According to PBEsol, a neutral N-on-P antisite in Al₅NP₄ in I4̄ (30-atom supercell, elemental reference states) has a defect formation energy of -0.46 eV.

According to r2SCAN, a neutral Ti monovacancy (8-fold site) in Ti₅Rh₃ in P6₃/mcm (Ti-rich environment, 32 atoms per supercell) has a defect formation energy of 1.08 eV.

According to r2SCAN, a neutral Rh-on-La antisite in MgLaRh₄ in F4̄3m (24-atom supercell, elemental reference states) has a defect formation energy of 2.74 eV.

At the PET-OMAD-S (machine-learned potential) level, a neutral In monovacancy in LaPd₃In₂ in P6₃/mmc (36-atom supercell, elemental reference states) shows a defect formation energy of 1.92 eV.

According to PBEsol, a neutral La-on-Ba antisite in BaLa₂O₄ in Cmcm (28-atom supercell, elemental reference states) has a defect formation energy of -0.20 eV.

According to LDA, the neutral C interstitial in Fe₃CoSi₄ in R3 (32-atom supercell, elemental reference states) (remark: doubtful: it includes the strain energy of another functional's geometry) has a defect formation energy of 3.11 eV.

According to r2SCAN, neutral interstitial Ir in La₇Ir₃ in P6₃mc (Ir-rich environment, 40 atoms per supercell) has a defect formation energy of -0.66 eV.

At the r2SCAN+rVV10 level, a neutral O monovacancy (next to 1 Al, 1 Ga and 2 Ni) in NiGaAlO₄ in Imma (28-atom supercell, elemental reference states) (remark: not the ground state) shows a defect formation energy of 4.96 eV.

According to PBEsol, a neutral Sc vacancy (site 2 of 2) in Sc4CuC2Sb in P-6m2 (32-atom cell, from the pure elements) has a defect formation energy of 3.65 eV.

According to PBEsol, a neutral Cl monovacancy in Li₂TlBiCl₆ in R3̄ (30-atom supercell, elemental reference states) has a defect formation energy of 2.85 eV.

According to BLYP, a neutral Co-on-Ti antisite in Ti₆Co₇Al₁₆ in Fm3̄m (29-atom supercell, elemental reference states) (remark: doubtful: it includes the strain energy of another functional's geometry) has a defect formation energy of -0.32 eV.

At the PET-OMAD-S (machine-learned potential) level, a neutral Mo-on-W antisite in ordered Ta₃W₀.₅Mo₀.₅ in I4/mmm (32-atom supercell, elemental reference states) shows a defect formation energy of -0.24 eV.